Simulation summary

| Compound | Symmetry | Case | Theory | Remark | Result |
|---|---|---|---|---|---|
| L12 Cu$_{3}$Ag | - | (111) surface | the study of adsorption in the RPA (on RPBE's orbitals and structures) | - | RPA site-preference energy of CO (top minus best other site) -0.11 eV |
| Ti$_{5}$C$_{3}$As$_{2}$ | R-3m | - | r2SCAN | - | bulk modulus B 194 GPa |
| Mg$_{8}$Tl | C2/m | (33-1) surface | r2SCAN | - | surface formation energy 0.63 J m-2 |
| CsAlSe$_{2}$ | C2/c | - | r2SCAN+rVV10 | - | ρ 4.21 g cm⁻³; energy relative to competing phases -100 meV per atom; E$_{coh}$ per atom 3.87 eV/atom |
| YCuIn | P-62m | (0001) surface | r2SCAN | - | surface formation energy 1.34 J m-2 |
| Eu$_{3}$NbO$_{6}$ | P2$_{1}$/c | - | r2SCAN | the magnetic order is undecided | maximum atomic magnetic moment μ$_{max}$ 6.49 Bohr magnetons; magnetic polarization J 1.63 T; E(lowest non-FM order) − E(FM) 4 meV per magnetic atom |
| Bi$_{7}$VSb$_{24}$Se$_{48}$ | Cm | - | r2SCAN+rVV10 | the magnetic order is undecided | magnetic moment per atom 0.03 μ_B/atom |
| FeCo10B3 | Fm-3m | dilute Bi solute | r2SCAN | - | solution energy of Bi 1.50 eV; solution energy of Bi at the solubility limit 1.50 eV; ΔV per Bi atom 9.7 Å^3 |